PBE gives Mg2CdPAs (#156) (under biaxial strain of +2.4% in the (0001) plane, other dimensions fixed) a lowest optical phonon at the zone centre (negative if imaginary) of 98.56 cm⁻¹.
PET-OMat-S (machine-learned potential) predicts that ordered Ga0.5Al0.5As0.5Sb0.5 (#160) (under biaxial strain of +2% in the (0001) plane, other dimensions fixed) has a lowest optical phonon at the zone centre (negative if imaginary) of 54.69 cm⁻¹.
PBE gives ordered Sn0.25Si0.75 (#156) a lowest optical phonon at the zone centre (negative if imaginary) of 69.53 cm⁻¹.
MACE-MPA-0 (machine-learned potential) gives RuRhCo8 (#156) a lowest optical phonon at the zone centre (negative if imaginary) of 46.54 cm⁻¹.